crystal	space group	method	remark	result
Ba$_{2}$SrBi$_{2}$	Cmc2$_{1}$, #36	r²SCAN and r²SCAN+rVV10	-	static dielectric constant 16.8
CsUO$_{3}$F	P2$_{1}$/m, #11	DFT-r2SCAN	without LO-TO splitting	ω$_{max}$(Γ) 810 1/cm